Simulation summary

PBEsol run on Zr-substituted rutile TiO2 (1 Zr_Ti per 8-f.u. cell), (110) film clamped to the lattice of SnO2, space group P1 (remark: not checked against measurements; functionals give different space groups; for one orientation of the dopants) finished: strain energy relative to the unstrained cell = 201.4 meV per formula unit, average in-plane normal stress (positive in tension) = 13.5 GPa, in-plane strain imposed via the basal lattice parameter (positive = tensile) = 2.90 %, c-parameter misfit strain imposed on the film plane (+ tensile, − compressive) = 7.74 %
LDA run on rutile TiO2 with 2 Al_Ti and 1 V_O per 8-f.u. cell, lowest arrangement found, (100) film clamped to the lattice of RuO2, space group Cm (remark: not checked against measurements; functionals give different space groups) finished: strain energy relative to the unstrained cell = 70.3 meV per formula unit, average in-plane normal stress (positive in tension) = 7.0 GPa, in-plane strain imposed via the basal lattice parameter (positive = tensile) = -1.63 %, c-parameter misfit strain imposed on the film plane (+ tensile, − compressive) = 5.13 %
PBEsol run on rutile TiO2 with 2 Al_Ti and 1 V_O per 16-f.u. cell, lowest arrangement found, (101) film at -1% biaxial strain, space group P1 (remark: not checked against measurements; the rutile cell can't hold a distortion that may lower it; for one orientation of the dopants) finished: strain energy relative to the unstrained cell = 6.3 meV per formula unit, average in-plane normal stress (positive in tension) = -3.3 GPa
r²SCAN+rVV10 run on rutile TiO2 with 2 Sc_Ti and 1 V_O per 8-f.u. cell, lowest arrangement found, (101) film clamped to the lattice of MoO2, space group P1 (remark: not checked against measurements) finished: strain energy relative to the unstrained cell = 38.5 meV per formula unit, average in-plane normal stress (positive in tension) = 6.2 GPa, in-plane strain imposed via the basal lattice parameter (positive = tensile) = 4.55 %, c-parameter misfit strain imposed on the film plane (+ tensile, − compressive) = -8.97 %
r²SCAN+rVV10 run on Ba-substituted perovskite SrTiO3 (4 Ba on Sr sites per 8 formula units), one quasi-random cell, (001) film clamped to the lattice of SrRuO3, space group P42mc (remark: not checked against measurements; for one orientation of the dopants) finished: strain energy relative to the unstrained cell = 5.2 meV per formula unit, average in-plane normal stress (positive in tension) = -1.8 GPa, ε_biaxial (positive in tension) = -1.03 %
LDA run on anatase TiO2, (112) film at +1% biaxial strain, space group C2/c (remark: not checked against measurements) finished: strain energy relative to the unstrained cell = 4.9 meV per formula unit, average in-plane normal stress (positive in tension) = 2.3 GPa
r²SCAN+rVV10 run on B1 MgO with 2 substitutional Be on the Mg sublattice per 16-formula-unit supercell, one quasi-random cell, (001) film at -2% biaxial strain, space group P1 (remark: not checked against measurements) finished: strain energy relative to the unstrained cell = 14.0 meV per formula unit, average in-plane normal stress (positive in tension) = -6.5 GPa
r²SCAN+rVV10 run on perovskite KNbO3, (001) film at -1% biaxial strain, space group Cm (remark: not checked against measurements; functionals give different space groups) finished: strain energy relative to the unstrained cell = 5.3 meV per formula unit, average in-plane normal stress (positive in tension) = -1.5 GPa
LDA run on Ruddlesden-Popper Ca3Zr2O7, (001) film at +2% biaxial strain, space group Cmc21 (remark: not checked against measurements) finished: strain energy relative to the unstrained cell = 140.2 meV per formula unit, average in-plane normal stress (positive in tension) = 5.4 GPa
PBEsol run on SrTiO3 perovskite, (110) film at -0.5% biaxial strain, space group P1 (remark: not checked against measurements; its symmetry isn't settled) finished: strain energy relative to the unstrained cell = 1.9 meV per formula unit, average in-plane normal stress (positive in tension) = -1.2 GPa
r²SCAN+rVV10 run on rutile-structured TiO2 with Ti-site co-substitution of 1 Al and 1 Ta per 8-f.u. supercell, lowest arrangement found, (110) film at 0% biaxial strain, space group Cm (remark: not checked against measurements; for one orientation of the dopants) finished: strain energy relative to the unstrained cell = 0.0 meV per formula unit, average in-plane normal stress (positive in tension) = 0.0 GPa
r²SCAN+rVV10 run on rutile TiO2 with 2 Ga_Ti and 1 V_O per 8-f.u. cell, lowest arrangement found, (001) film at -2% biaxial strain, space group Cm (remark: not checked against measurements) finished: strain energy relative to the unstrained cell = 25.6 meV per formula unit, average in-plane normal stress (positive in tension) = -6.8 GPa
LDA run on Sr4Ti3O10 member of the Ruddlesden-Popper homologous series, (001) film at -1% biaxial strain, space group Cmce (remark: not checked against measurements) finished: strain energy relative to the unstrained cell = 42.3 meV per formula unit, average in-plane normal stress (positive in tension) = -3.4 GPa
PBEsol run on Sn-substituted rutile TiO2 (1 Sn_Ti per 8-f.u. cell), (110) film clamped to the lattice of RuO2, space group Cm (remark: not checked against measurements) finished: strain energy relative to the unstrained cell = 64.5 meV per formula unit, average in-plane normal stress (positive in tension) = 1.7 GPa, in-plane strain imposed via the basal lattice parameter (positive = tensile) = -3.39 %, c-parameter misfit strain imposed on the film plane (+ tensile, − compressive) = 4.03 %
LDA run on Ba-substituted perovskite SrTiO3 (1 Ba on Sr sites per 4 formula units), (001) film clamped to the lattice of LaNiO3, space group Cmm2 (remark: not checked against measurements; for one orientation of the dopants) finished: strain energy relative to the unstrained cell = 120.0 meV per formula unit, average in-plane normal stress (positive in tension) = -10.4 GPa, ε_biaxial (positive in tension) = -3.11 %
LDA run on Ba-substituted perovskite SrTiO3 (3 Ba on Sr sites per 4 formula units), lowest arrangement found, (111) film at 0% biaxial strain, space group Pm (remark: not checked against measurements; for one orientation of the dopants) finished: strain energy relative to the unstrained cell = -0.2 meV per formula unit, average in-plane normal stress (positive in tension) = 0.0 GPa